When cubic Ta3NbC4 (space group Pm-3m) is calculated with GGA-PBE, the ρ_calc is 12.64 g/cm³, the mean NN distance is 2.239 Å, the cell parameter a is 4.479 Å, the mean separation ⟨d⟩ between tantalum and its 6 closest neighbors is 2.239 Å and the mean separation ⟨d⟩ between niobium and its 6 closest neighbors is 2.239 Å. When a two-dimensional crystal of rhombohedral GaAsP2Se6 (space group R3) (4-layer stack) is calculated with r2SCAN+rVV10 (remark: doubtful), the E_vac − E_CBM is 4.41 eV.